hexagonal Au₂C (#194), same cell size and shape as Au₂B by DFT-PBEsol => calculated band gap 0.0 eV
hexagonal ScCsTe₂ (#194) by rSCAN => calculated band gap 1.2 eV
monoclinic Sc₂HgSe₂Te₂ (#5), biaxial ε∥ = +1.5%, (001) plane by N12 => calculated band gap 1.0 eV
chalcopyrite ZnSnN2 (I-42d), at 5 GPa by ωB97X => calculated band gap 6.1 eV
tetragonal Pd₅FePt₂ (#139) by DFT-HSE06 => calculated band gap 0.0 eV
tetragonal FePt₂Ni (#123) by DFT-HSE06 => calculated band gap 0.0 eV
tetragonal Fr₂GeCl₄ (#139) by r2SCAN+SOC => calculated band gap 1.8 eV
orthorhombic AlRuTa₂ (#71), same cell size and shape as Mo₂RuAl by DFT-HSE06 => calculated band gap 0.0 eV